Simulation summary

Formula; System; Theory; Remark; Smallest-magnitude principal value of the ²⁹Si hyperfine tensor [MHz]; ²⁹Si principal hyperfine coupling constant (intermediate in magnitude) [MHz]; ²⁹Si A-tensor eigenvalue of greatest magnitude [MHz]
zinc-blende Si0.5Ge0.5; W substitutional on Si, an ordered alloy, charge 0, spin 1, about Td symmetry, nucleus: Si with 4 Ge at 2.40 Å, 3.95 Å from the atom with the most spin, mean of 12 alike; HSE06 hybrid DFT; the isotropic part lacks core polarization; -16.1; -16.1; -18.9